harmonic transition-state theory on optB88-vdW//rev-vdW-DF2 gives the reaction Ir(cod)(Cp)* → Ir(cyclo[CCH2CH2CHCHCH2CH2CH])(Cp)* + H* on Ir(211) precovered with 7.7 CO per nm² (1.82 nm² cell, cod: 1,5-cyclooctadiene) (remark: the same calculation in rev-vdW-DF2 missed its lab check on clean surfaces' barriers; any barrier to entering the layer is left out; may be too fast, as any rise to the separated fragments isn't counted) a log₁₀ of the reaction probability per gas-surface collision at 300 °C, without blocking by the layer of 0.0.
harmonic transition-state theory on rev-vdW-DF2 predicts that the reaction Si2H6* → 2 SiH3* on Si-terminated TaSi2(10-12) precovered with 7.9 CH3O per nm² (1.53 nm² cell) (remark: this method missed its lab check on clean surfaces' barriers; the layer has a lower arrangement that the search missed; the surface itself rearranges; counts from the reactant's rearranged layer; the top may be too high, as its layer is in a higher form than the reactant's; the search may have missed a lower arrangement of the layer; may include a further rebuilding of the surface; any barrier to entering the layer is left out) has a log₁₀ of the reaction probability per gas-surface collision at 300 °C, without blocking by the layer of -19.7.
harmonic transition-state theory on rev-vdW-DF2 predicts that the reaction AlI3* → AlI2* + I* on Al-terminated γ-TiAl(110) precovered with 8.8 CH3 per nm² (simulation cell of 1.37 nm² in the surface plane) (remark: this method missed its lab check on clean surfaces' barriers; the layer has a lower arrangement that the search missed; the barrier may be too high, as the path starts above the reactants' lowest state; the saddle has no imaginary mode on a rigid slab; the surface itself rearranges; the search may have missed a lower arrangement of the layer; may include a further rebuilding of the surface; the layer is metastable; may be too fast, as any rise to the separated fragments isn't counted) has a log₁₀ of the reaction probability per gas-surface collision at 300 °C, without blocking by the layer of -3.4.
harmonic transition-state theory on r2SCAN+rVV10//rev-vdW-DF2 gives MoO₂Br₂* → MoOBr₂* + O* on tetragonal MoSi₂(112), Si-terminated, 6.5 CH₃ nm⁻² precoverage (simulation cell of 1.24 nm² in the surface plane) (remark: the same calculation in rev-vdW-DF2 missed its lab check on clean surfaces' barriers; the layer has a lower arrangement that the search missed; the saddle has no imaginary mode on a rigid slab; the surface itself rearranges; the layer rearranges into a higher form than its reference, and a lower one may exist; may include a further rebuilding of the surface; may be too fast, as any rise to the separated fragments isn't counted) a log₁₀ of the reaction probability per gas-surface collision at 300 °C, without blocking by the layer of 0.0.
harmonic transition-state theory on RPBE//rev-vdW-DF2 predicts that the reaction Rh(acac)(cod)* → Rh(CH3C(O)CHC(CH2)O)(cod)* + H* on Rh(211) precovered with 11.2 B per nm² (1.78 nm² cell, acac: acetylacetonate, cod: 1,5-cyclooctadiene) (remark: the surface itself rearranges; may be too fast, as any rise to the separated fragments isn't counted) has a log10 of the fraction of gas-phase collisions with the surface that lead to reaction at 300 °C of -13.3.
harmonic transition-state theory on optB88-vdW//rev-vdW-DF2 predicts that the loss of one O atom from adsorbed MoO₂I₂ to the Mo(110) surface, leaving MoOI₂* and O*, at a hydrogen precoverage of 10.7 atoms per nm² (simulation cell of 1.12 nm² in the surface plane) (remark: the same calculation in rev-vdW-DF2 missed its lab check on clean surfaces' barriers; may be too fast, as any rise to the separated fragments isn't counted) has a log₁₀ of the reaction probability per gas-surface collision at 300 °C, without blocking by the layer of 0.0.
harmonic transition-state theory on rev-vdW-DF2 predicts that the reaction CH₃CH₂OH* → CH₃CH₂O* + H* on Ru(0001) precovered with 1.3 DMBD per nm² (1.59 nm² cell, dmbd: 2,3-dimethylbutadiene) (remark: this method missed its lab check on clean surfaces' barriers; any barrier to entering the layer is left out) has a log₁₀ of the reaction probability per gas-surface collision at 300 °C, without blocking by the layer of -1.7.
harmonic transition-state theory on rev-vdW-DF2 gives the reaction Co(Me-amd)2* → Co(CH3NC(CH2)NCH3)(Me-amd)* + H* on Si-terminated CoSi2(111) precovered with 5.4 CH3 per nm² (1.49 nm² cell, Me-amd: N,N'-dimethylacetamidinate) (remark: this method missed its lab check on clean surfaces' barriers; the surface itself rearranges; may be too fast, as any rise to the separated fragments isn't counted) a log₁₀ of the reaction probability per gas-surface collision at 300 °C, without blocking by the layer of -0.6.
harmonic transition-state theory on rev-vdW-DF2 gives the reaction Cu(hfac)(vtms)* → Cu(hfac)* + vtms* on Al-terminated θ-CuAl2(001) precovered with 13.7 H per nm² (1.83 nm² cell, hfac: hexafluoroacetylacetonate, vtms: vinyltrimethylsilane, SiC5H12) (remark: this method missed its lab check on clean surfaces' barriers; the barrier may be far too high, as the path may not begin at the reactant's lowest pose; the saddle has no imaginary mode on a rigid slab; the surface itself rearranges; the layer rearranges into a higher form than its reference, and a lower one may exist; may include a further rebuilding of the surface; may be too fast, as any rise to the separated fragments isn't counted; further bonds break past the saddle) a log₁₀ of the reaction probability per gas-surface collision at 300 °C, without blocking by the layer of 0.0.
harmonic transition-state theory on RPBE//rev-vdW-DF2 gives the reaction Ti(N(CH3)2)2Cl2* → Ti(N(CH3)2)Cl2* + N(CH3)2* on Al-terminated Al3Ti(110) precovered with 8.6 Cl per nm² (simulation cell of 1.4 nm² in the surface plane) (remark: the surface itself rearranges; the program warned about an electronic state; may include a further rebuilding of the surface; the layer is metastable; only an estimate, as no saddle converged; may be too fast, as any rise to the separated fragments isn't counted) a log₁₀ of the reaction probability per gas-surface collision at 300 °C, without blocking by the layer of -32.0.
harmonic transition-state theory on rev-vdW-DF2 gives cleavage of AlI₃* into AlI₂* and I* on Al₃Sc(111) with Al/Sc termination and 3.0 preadsorbed Cp per nm² (simulation cell of 2.03 nm² in the surface plane) (remark: this method missed its lab check on clean surfaces' barriers; may include a further rebuilding of the surface; any barrier to entering the layer is left out; may be too fast, as any rise to the separated fragments isn't counted) a log₁₀ of the reaction probability per gas-surface collision at 300 °C, without blocking by the layer of -0.3.
harmonic transition-state theory on RPBE//rev-vdW-DF2 predicts that the reaction Ni(CH2CHCH2)(Cp)* → Ni(cyclo[CCHCHCHCH])(CH2CHCH2)* + H* on Ni-terminated δ-Ni2Si(100) (axes b < a < c) precovered with 1.9 CH2CHCH2 per nm² (simulation cell of 1.05 nm² in the surface plane) (remark: the barrier may be too high, as the path starts above the reactants' lowest state; may be too fast, as any rise to the separated fragments isn't counted) has a log₁₀ of the reaction probability per gas-surface collision at 300 °C, without blocking by the layer of -17.2.
harmonic transition-state theory on r2SCAN+rVV10//rev-vdW-DF2 predicts that AlH2(C5H5)(ads) → AlH(C5H5)(ads) + H(ads) on RuAl(110) with mixed Al/Ru termination (remark: the same calculation in rev-vdW-DF2 missed its lab check on barriers; the slab's lower magnetic state isn't used) has a log10 of the fraction of gas-phase collisions with the surface that lead to reaction at 300 °C of 0.0.
harmonic transition-state theory on rev-vdW-DF2 predicts that the reaction Ni(tmeda)Cl2* → NiCl2* + tmeda* on Al/Ni-terminated NiAl(110) precovered with 5.5 C2H5 per nm² (1.64 nm² cell, tmeda: tetramethylethylenediamine) (remark: this method missed its lab check on clean surfaces' barriers; the layer has a lower arrangement that the search missed; the search may have missed a lower arrangement of the layer; any barrier to entering the layer is left out; DFT didn't follow the whole path; may be too fast, as any rise to the separated fragments isn't counted) has a log₁₀ of the reaction probability per gas-surface collision at 300 °C, without blocking by the layer of -1.6.
harmonic transition-state theory on RPBE//rev-vdW-DF2 predicts that the reaction Si₃H₈* → SiH₃SiH₂SiH₂* + H* on Si-terminated PtSi(011) (axes b < a < c) precovered with 15.8 Si per nm² (simulation cell of 1.58 nm² in the surface plane) (remark: the search may have missed a lower arrangement of the layer) has a log10 of the fraction of gas-phase collisions with the surface that lead to reaction at 300 °C of -14.1.
harmonic transition-state theory on rev-vdW-DF2 predicts that the reaction Si2H6* → 2 SiH3* on Ni/Si-terminated NiSi(111) precovered with 1.9 (EtCp) per nm² (1.54 nm² cell) (remark: this method missed its lab check on clean surfaces' barriers; the barrier may be far too high, as the top wasn't joined to the reactant; any barrier to entering the layer is left out; no saddle, as the path falls straight to the products) has a log₁₀ of the reaction probability per gas-surface collision at 300 °C, without blocking by the layer of -4.3.